crystal & symmetry & system & functional & remark & CBM depth below vacuum [eV] \\
\hline
(010) BaCs$_2$I$_4$ surface & C2/m & 10.2 Å thick & SG4 & - & 1.93 \\
Ga$_3$In$_3$SeTe$_5$ & Cm & isolated sheet, number of layers: 1 & rVV10 & doubtful & 4.04 \\
Li4SSe & P4/mmm & (101) surface, 16.7 Å film & PBEsol & - & 1.48 \\
Na$_3$Ba$_3$As$_2$Bi & - & film, in (10-10) orientation,, ~7 Å thick, indexed on the ordered crystal's axes, outermost Ba replaced by Ca & r²SCAN & - & 2.55 \\
(11-20) IrLaSbO$_6$ surface & P312 & 10.6 Å thick & HSEsol & doubtful: this k-mesh is coarse for a metal & 5.25 \\
(010) Ba$_4$SbBr$_5$ surface & C2/m & 7.4 Å thick & r²SCAN & - & 2.07 \\
(100) HgCd$_2$S$_2$Te surface & I-4m2 & 4.3 Å thick & HSE06 & - & 3.81 \\
(100) WMnGa$_2$O$_8$ surface & Cmmm & 9.5 Å thick & HSE06 & - & 6.75 \\